At the r2SCAN+rVV10 level, tetragonal Y3Se4 (I4/mmm) shows a ħω_p (intraband, unscreened) of 3.57 eV, a minimum unscreened plasma energy over polarizations of 3.04 eV, a first (lowest) plasmon energy of 1.45 eV, an above-plasmon transparency window width of 0.84 eV, a solar absorptance α_s (opaque) of 65 % and a visible transmittance T_vis at a film thickness of 10 nm of 79 %.
At the r²SCAN level, tetragonal SrCaAu2 (P4/mmm) shows a magnitude of e²qQ/h at the Ca site of 1.26 MHz and a highest ν_NQR(Ca) of 0.270 MHz.
At the r²SCAN level, YCo2Ga5 (Immm) shows a reflectivity for light of wavelength 450 nm of 49 %, a reflectivity for light of wavelength 550 nm of 45 %, a reflectivity for light of wavelength 633 nm of 50 % and a reflectivity for light of wavelength 650 nm of 50 %.
According to HSE, tetragonal Ra2ZnF6 (I4/mmm) has a calculated lowest direct bandgap of 7.65 eV, a calculated fundamental gap including spin–orbit effects of 7.07 eV and a calculated minimum vertical band gap in the presence of SOC of 7.50 eV.
According to r²SCAN, monoclinic Ti3Fe5P4 (Pm) has a maximum ρλ over the transport axes of 84.9 ×10⁻¹⁶ Ω m².
At the r²SCAN level, monoclinic Sc8SiTe3 (Pm) shows an elastic stiffness constant C11 of 145 GPa, an elastic stiffness constant C12 of 45.6 GPa, an elastic stiffness constant C13 of 40.9 GPa, an elastic stiffness constant C22 of 118 GPa, an elastic stiffness constant C23 of 54.0 GPa and an elastic stiffness constant C33 of 121 GPa.
According to r²SCAN, orthorhombic Sr2Zn3Ga5 (Ibam) has a V_zz at the Sr nucleus of 2.49 ×10²¹ V/m², an asymmetry parameter of the electric field gradient at Sr of 0.04, a magnitude of e²qQ/h at the Sr site of 18.4 MHz and a highest ν_NQR(Sr) of 3.06 MHz.
According to r²SCAN, tetragonal TmFe2Ge2 (I4/mmm) has a magnetic moment at the iron sites with 4f moments omitted of 2.74 Bohr magnetons and a magnetic moment at the germanium sites with 4f moments omitted of -0.05 Bohr magnetons.